DFT results

Formula	Functional	Remark	Result
BiF$_{3}$ (101) [Pnma] deposited on Ba$_{3}$W$_{2}$O$_{9}$ (11$\bar{2}$3) [R$\bar{3}$c]	r2SCAN+rVV10 with HSE06 band edges	this method missed its lab check	conduction offset (film less substrate) -0.51 eV
amorphous antimony-selenium-sulfur (38 at.% Sb, 57 at.% Se and 5 at.% S)	r2SCAN+rVV10	-	mean coordination 2.470